First-principles data

* rhombohedral MgY4AuZn2 in R-3m, Mn dopant on a Mg site, 1-in-4 replacement: r²SCAN density of states N(E) averaged over approximately E_F ± 0.4 eV 0.700 states/eV per atom, degree of spin polarisation around E_F -3.69 %, total spin magnetic moment of the cell 3.986 μB, largest single-site spin moment (m_max) 4.481 μB
* tetragonal AgZnGa in I4mm: r²SCAN lattice constant a 3.476 Å, unit-cell edge length c 8.097 Å, calculated density 8.250 g/cm^3, ⟨d_NN⟩ 2.689 Å, shortest nearest-neighbor distance 2.688 Å
* tetragonal TaCu3 in P4/mmm, neutral Cu vacancy defect (8-fold site), 32-site supercell: rMS-RPBEl density of states N(E) averaged over approximately E_F ± 0.4 eV 0.604 states/eV per atom
* TaVWSi6 in Fmm2, (010) surface, 11.9 Å film: r²SCAN ⟨d_NN⟩ 2.510 Å, film thickness (nucleus to nucleus) 10.27 Å, shortest nearest-neighbor distance 2.446 Å
* tetragonal Ti2TaNbN4 in I4/mmm, (100)-oriented surface, 6.5-Å-thick slab: r²SCAN ⟨d_NN⟩ 2.075 Å, film thickness (nucleus to nucleus) 4.623 Å, shortest nearest-neighbor distance 1.985 Å
* tetragonal MgPt3 in I4/mmm, neutral Pt-on-Mg antisite, 32-site supercell: revTPSS density of states N(E) averaged over approximately E_F ± 0.4 eV 0.775 states/eV per atom
* orthorhombic V6W5Mo in Immm, (001)-oriented surface, 12.9-Å-thick slab: r2SCAN+SOC (remark: doubtful: it includes the strain energy of another functional's geometry) E_surf 3.14 J/m^2
* monoclinic ordered In0.4Al0.6N in C2, (100)-oriented surface, 3.6-Å-thick slab: GGA-PBEsol ionization energy 4.96 eV
* tetragonal MoFe4 in I4/m, neutral Mo vacancy defect, 25-site supercell: r²SCAN (remark: doubtful) density of states N(E) averaged over approximately E_F ± 0.4 eV 0.635 states/eV per atom, degree of spin polarisation around E_F -15.62 %, total spin magnetic moment of the cell 45.68 μB, largest single-site spin moment (m_max) 2.632 μB
* NaO in Immm, (100) surface, 12.5 Å film: HSE06 computed electronic band gap 2.99 eV
* cubic Cr4AlTe8 in F-43m, neutral Te vacancy defect (3-fold site), 26-site supercell: HISS total spin magnetic moment of the cell 24.02 μB, largest single-site spin moment (m_max) 3.695 μB
* tetragonal Ba2AgGa4Ge3 in P-4m2, neutral Ga-on-Ge antisite (5-fold site), 30-atom simulation cell, with respect to the elemental phases: GGA-PBEsol defect formation enthalpy ΔH_f -0.15 eV
* monoclinic Fe3Co2Ga in C2/m: v2-sregTM density of states N(E) averaged over approximately E_F ± 0.4 eV 0.746 states/eV per atom, degree of spin polarisation around E_F -49.36 %, largest single-site spin moment (m_max) 2.613 μB
* Sr2In2O5, film with its surfaces parallel to the (100) planes, approximately 14 Å thick, indexed in the ordered unit cell, with Ba on the outermost Sr sites: GGA-PBEsol ionization energy 3.58 eV
* orthorhombic Au12AgIn3 in Amm2, neutral In-on-Au antisite (site 2 of 6), 32-site supercell: GGA-PBEsol density of states N(E) averaged over approximately E_F ± 0.4 eV 0.302 states/eV per atom
* orthorhombic BaCaSi in Pnma, (010)-oriented surface, 10.0-Å-thick slab: rMS-RPBEl EA 1.86 eV
* eta-carbide-type Ti3Cu3O, Se dopant on an O site, 1-in-4 replacement: MACE-MPA-0 (machine-learned potential) ΔE_sub 4.77 eV
* TaFe4Al3 in P4/mmm: r²SCAN net spin moment 0.55 Bohr magnetons per atom
* monoclinic Ca3SnPb2Hg3O6Cl6 in Cm: r²SCAN enthalpy of formation -1.73 eV/atom
* monoclinic Hf2Nb3C2N3 in C2/m, (100)-oriented surface, 9.2-Å-thick slab: r²SCAN density of states N(E) averaged over approximately E_F ± 0.2 eV 0.491 states/eV per atom
* trigonal In7GaTe3Se5 in P3m1, neutral Te-on-In antisite (site 2 of 7), 48-site supercell: r2SCAN+rVV10 computed largest eigenvalue gap in the neighborhood of the Fermi level 0.263 eV, computed energy gap between occupied and unoccupied states 0.263 eV
* alpha-lanthanum metaborate, Al dopant on a B site (3-fold site), 1-in-12 replacement: HSE06 lattice constant a 10.02 Å, cell length b 8.226 Å, unit-cell edge length c 6.552 Å, mean dopant–neighbour distance over the 3 closest atoms 1.710 Å, atomic volume change ΔΩ/Ω_0 2.117 %
* monoclinic Cs2BeO2 in C2/m: MACE-MPA-0 (machine-learned potential) volume per atom 24.5 Å^3/atom
* TiIr3 in P63/mmc, Nb substituting for Ti, 1 in 6: GGA-PBEsol ΔE_sub 0.17 eV
* monoclinic CoNi2 in C2/c: GGA-PBEsol net spin moment 0.98 Bohr magnetons per atom
* rhombohedral SiBiTe3 in R-3, two-dimensional (2D) nanosheet, 3 ML: HSE06+D3 cleavage energy 0.21 J/m^2
* hexagonal AuCu6Ga in P-6m2: GGA-PBEsol density of states N(E) averaged over approximately E_F ± 0.4 eV 0.273 states/eV per atom
* Ti5GeSb2 in I4/mcm: PET-OMat-S (machine-learned potential) (remark: without LO-TO splitting) maximum zone-center phonon frequency (no LO-TO splitting) 316 1/cm
* high-pressure clinoenstatite (magnesium metasilicate) in C2/c, C dopant on an O site (4-fold site), with 4.17% carbon: HSE06 computed largest eigenvalue gap in the neighborhood of the Fermi level 3.563 eV, computed energy gap between occupied and unoccupied states 3.563 eV, total spin magnetic moment of the cell 2 μB, largest single-site spin moment (m_max) 0.964 μB; vs measured: undoped MgSiO3 (enstatite, Pbca): band gap = 8.8 eV (300 K, normal-incidence specular reflectance)
* BaPd3Ga2 in P6/mmm: vdW-DF2 density of states N(E) averaged over approximately E_F ± 0.4 eV 0.339 states/eV per atom
* monoclinic V2WSi5Ge in C2: vdW-DF3-opt1 (remark: doubtful: it includes the strain energy of another functional's geometry) enthalpy of formation -0.35 eV/atom
* LiAgCl2 in P-4m2, neutral Cl vacancy, 32-atom cell: HSE06 mean radial displacement of the defect's first coordination shell (positive outward) -0.110 Å, maximum host-atom displacement 0.654 Å